a-In–Ga–Zn–O with cation ratio In:Ga:Zn = 1:1:4, O atom (neighbours Ga at 1.94 Å (which has 4 O), Ga at 1.94 Å (4 O), Zn at 2.06 Å (4 O), In at 2.25 Å (5 O); 3.15 Å from the defect) at an O vacancy holding two H (charge 0; as two H on metals; the missing O was bonded to 2 In and 2 Zn; nearest metals In at 2.0 Å, Zn at 2.1 Å, Zn at 2.2 Å, In at 2.9 Å and Ga at 3.1 Å) | r2SCAN meta-GGA (remark: such values missed their lab check; a learned potential made the glass) | quadrupole coupling C_Q of ¹⁷O: -2.50 MHz | field-gradient asymmetry η: 0.54
acac ligand detachment from Mo(acac)3* to give Mo(acac)2* + acac* on Mo(110) with B preadsorbed at 24.0 × 10¹⁴ atoms/cm², 1.75 nm² cell, acac: acetylacetonate | RPBE//rev-vdW-DF2 (remark: the search may have missed a lower arrangement of the layer; DFT didn't follow the whole path; the reactant is unbound in this method, so this means little) | activation barrier from the adsorbed reactant: 0.45 eV
gaseous SiF2(NH2)2, name: diaminodifluorosilane | G0W0@ωB97X-D3(BJ)//ωB97X-D3(BJ) (remark: not checked against measurements) | binding energy of occupied level 11 (counted from the highest, with levels of like energy grouped): 27.5 eV | binding energy of occupied level 12 (counted from the highest, with levels of like energy grouped): 37.1 eV
a-In–Ga–Zn–O with cation ratio In:Ga:Zn = 3:1:1, Ga atom (bonded to 5 O; 2.69 Å from the defect) at interstitial H (charge +1; as a hydroxyl; nearest metals In at 2.6 Å, Ga at 2.7 Å, In at 2.7 Å, In at 2.8 Å and In at 2.8 Å) | r2SCAN meta-GGA (remark: such values missed their lab check; a learned potential made the glass) | quadrupole coupling C_Q of ⁷¹Ga: 9.9 MHz | field-gradient asymmetry η: 0.84
polar orthorhombic (Pca21) Hf0.75Zr0.25O2 with Ge on 6.25% of the cation sites, relaxed lattice parameters and positions (zero stress), one Hf23Zr7Ge2O64 SQS, no configurational averaging | r²SCAN+rVV10 | effective coordination number of O: 3.2 | mean bond length of O: 2.107 Å
rocksalt lead selenide (Fm-3m), substitutional La on the Pb site (La_Pb), best-case growth conditions for incorporation, μ_La = -3.87 eV and μ_Pb = 0 eV with the elemental standard states as zero | r²SCAN+rVV10 with HSE06 band edges + a hydrogenic model with r²SCAN's band mass (remark: not checked against measurements) | formation energy with Fermi level at valence band top (charge 0): 0.19 eV
gas-phase dissociative ionization e⁻ + Ru(vtms)(CO)4 → Ru(CO)4⁺ + SiMe3(vinyl) + 2 e⁻, vtms: vinyltrimethylsilane | B2GP-PLYP-D3(BJ)//ωB97X-D3(BJ) (remark: not checked against measurements) | thermochemical threshold energy at 0 K: 9.17 eV
HfO2 on InGa3Zn2O8 (both amorphous), O atom (bonded to 3 Hf at 2.00 to 2.14 Å; 2.7 Å from the defect's centre; 5.0 Å into the amorphous HfO2 from the interface) at interstitial H (charge +1; 5.7 Å into the amorphous HfO2 from the interface) in a stack | HSE06 hybrid DFT (remark: one small model of the interface; includes a wider rearrangement of the stack) | intrinsic-atomic-orbital (IAO) charge of O (ground state): -0.74 e
HCOOH* → CHOH* + O* on Ru(0001) precovered with 4.9 C2H5/nm², slab area 1.02 × 10⁻¹⁴ cm² per cell | optB88-vdW//rev-vdW-DF2 (remark: the same calculation in rev-vdW-DF2 missed its lab check on clean surfaces' barriers; the layer has a lower arrangement that the search missed; the barrier may be too high, as the path starts above the reactants' lowest state; the search may have missed a lower arrangement of the layer) | activation barrier from the adsorbed reactant: 1.09 eV | energy of the transition state relative to the gas-phase reactant: 0.35 eV | energy of the transition state less that on the clean surface, both relative to the gas: 0.59 eV
θ-aluminum oxide (C2/m), complex formed by substitutional N on the O site and substitutional Hf on the Al site (N_O–Hf_Al), charge -1, spin 1/2, on the Al site with 6 O at a mean 1.93 Å and the O site with 4 Al at a mean 1.93 Å, about Cs symmetry, nucleus: Al with 4 O at 1.75 to 1.80 Å, 2.98 Å from the atom with the most spin, mean of 2 alike | r²SCAN on HSE06 geometries (remark: the isotropic part lacks core polarization) | isotropic ²⁷Al hyperfine coupling a: 35.8 MHz | axial ²⁷Al hyperfine coupling b (A∥ = a + 2b): 7.75 MHz
Ti3AlC(001)/m-HfO2(001)/Ti3AlC(001) stack, added F atom (bonded to 2 Hf at 2.08 Å with an angle of 142°; 2.7 Å into the monoclinic HfO2(001) from the electrode's outer plane) at F on O's site (2.7 Å into the monoclinic HfO2(001) from the electrode's outer plane) in a stack | r²SCAN ΔSCF (remark: atoms' shifts narrowly missed their lab check; one small model of the interface; atoms move off their sites; the stack's own moments are left out; the oxide's binding energies are probably too high) | core-level F 1s binding energy (from the Fermi level, calibrated to one measured line): 686.06 eV
a-In–Ga–Zn–O with cation ratio In:Ga:Zn = 4:1:1, In atom (bonded to 5 O; 3.50 Å from the defect) at interstitial H (charge -1; as H on metal; nearest metals In at 1.9 Å, In at 2.0 Å, In at 2.7 Å, In at 2.9 Å and In at 3.5 Å) | r2SCAN meta-GGA (remark: such values missed their lab check, which had only other elements; a learned potential made the glass; usually not the lowest form at this charge) | quadrupole coupling C_Q of ¹¹⁵In: -82 MHz | field-gradient asymmetry η: 0.32
InGaZnO4 quenched into the amorphous state at 270 K ps⁻¹, O atom (bonded to 1 In, 1 Ga and 1 Zn; 3.78 Å from the defect) at an O vacancy (charge +2; the missing O was bonded to 1 In and 2 Ga; nearest metals Ga at 2.0 Å, In at 2.1 Å, In at 2.8 Å, Ga at 3.0 Å and Ga at 3.1 Å) | r2SCAN meta-GGA (remark: such values missed their lab check; a learned potential made the glass) | quadrupole coupling C_Q of ¹⁷O: 5.83 MHz | field-gradient asymmetry η: 0.34
a-In–Ga–Zn–O with cation ratio In:Ga:Zn = 3:1:2, In atom (bonded to 6 O; 3.81 Å from the defect) at an O vacancy (charge +2; the missing O was bonded to 2 In, 1 Ga and 1 Zn; nearest metals In at 2.0 Å, Ga at 2.1 Å, In at 2.6 Å, Zn at 2.8 Å and Zn at 3.2 Å) | HSE06 on r²SCAN geometries (remark: such values missed their lab check, which had only other elements; a learned potential made the glass; includes a lasting rearrangement of the glass; the sign means little, as η is near 1) | quadrupole coupling C_Q of ¹¹⁵In: 166 MHz
C on Si's site near the interface of Al2O3 on 4H-SiC(0001), 5.9 Å into the 4H-SiC from interface 1, the Si face, (0001), of 4H-SiC against Al2O3, at a site bonded to 4 C, Fermi level at the VBM of 4H-SiC, against graphite and Si | r2SCAN meta-GGA (remark: one site in one model; not checked against measurements) | formation energy (charge 0): 3.84 eV
iridium monosilicide (Pnma), F diffusing interstitially, in its stable configuration F displaces Si and occupies its site, along [010], where diffusion is fastest, F2 pressure of 1 bar, dilute limit assumed, compound formation neglected | RPBE + harmonic transition-state theory on rescaled r²SCAN geometries and vibrations (remark: not checked against measurements; the barrier along one axis is at rougher settings; one hop wasn't confirmed by a DFT saddle, so a barrier may be higher) | log10 of the permeability in atoms/(m s) (100 °C): -2.1 | log10 of the permeability in atoms/(m s) (400 °C): 6.5 | log10 of the permeability in atoms/(m s) (800 °C): 10.6